First-principles data

compound, case, functional, remark, local s spin magnetization inside the PAW sphere [electrons], p-orbital spin population in the atom's PAW sphere [electrons], d component of the site-projected spin magnetisation (PAW sphere) [electrons]
amorphous InGaZnO4 of low density (5.53 g/cm³), "Zn atom (neighbours O at 1.86, 1.90, 2.17 and 2.21 Å; nearest metal Zn at 2.75 Å; 2.64 Å from the defect) at an O vacancy holding one H (charge 0; as H on metal; the missing O was bonded to 1 In, 2 Ga and 1 Zn; nearest metals Ga at 1.8 Å, In at 2.5 Å, Ga at 2.6 Å, Zn at 2.6 Å and Zn at 3.3 Å)", LAK on r2SCAN geometries, a learned potential made the glass; it may ionize in a larger cell; this form is never the stable one in HSE06, 0.001, 0.015, 0.028